| Compound | Case | Theory | Remark | Energy relative to 0.875 rock-salt MgO + 0.125 rock-salt SrO [meV per formula unit] |
|---|---|---|---|---|
| NaCl-type MgO with 2 Sr substituted for Mg per 16 formula units | one quasi-random cell, stress-free | r²SCAN+rVV10 | not checked against measurements | 268.7 |